Compound	Symmetry	Method	Result	measured
LiBeSi3N5	Cm	r2SCAN meta-GGA	volume 9.0 A^3/atom	-
Pb2HgF6	P31c	DFT (PBEsol)	computed direct gap E_g^dir 2.90 eV	-
NiSi3P4	Fmm2	DFT (PBE)	magnetic moment 0.00 Bohr magnetons per atom	-
Ca2RuH6	Fm-3m	r2SCAN meta-GGA	magnetic moment 0.00 Bohr magnetons per atom	-
PaNI	R-3m	HSE06 hybrid DFT	computed direct gap E_g^dir 0.76 eV	-
Gd-Ir compound GdIr3	R-3m	r2SCAN meta-GGA	computed band gap E_g 0.00 eV	-
barium zinc nitride (Ba6ZnN3)	P63/m	r2SCAN meta-GGA	enthalpy of formation -0.48 eV per atom	-
CsAuBrCl2	I4/mcm	r²SCAN+rVV10	volume 30.4 A^3/atom	-
Ca3Cu2Al7	R-3m	r2SCAN meta-GGA	magnetic moment 0.00 Bohr magnetons per atom	-
cesium chromium selenide (CsCr5Se8)	C2/m	r2SCAN meta-GGA	conduction-band effective mass 1.35 mₑ	-
γ-sodium ferrite	-	DFT (PBE)	enthalpy of formation -1.52 eV per atom	NaFeO2 (orthorhombic, Pna21): formation enthalpy = -698.3 kJ/mol (298 K)
ThCl4	I41/amd	HSE06 hybrid DFT	computed direct gap E_g^dir 5.40 eV	-
Ru-Pd compound Ru3Pd	P63/mmc	r2SCAN meta-GGA	volume 13.9 A^3/atom	-
rubidium sodium chromium oxide (RbNaCrO4)	P-3	r2SCAN meta-GGA	volumetric mass density 2.94 g/cm3; signed distance to the hull of all other phases (positive above) 28 meV/atom; cohesive energy of the solid 4.46 eV per atom	-
rubidium tungsten chloride (Rb2WCl6)	I4/mmm	r²SCAN+U+rVV10	enthalpy of formation -1.69 eV per atom	Rb2WCl6 (Fm-3m): formation enthalpy = -1429 kJ/mol (single crystal, 298 K)
molybdenum zinc nitride (Mo2ZnN)	P63mc	r2SCAN meta-GGA	enthalpy of formation -0.20 eV per atom	-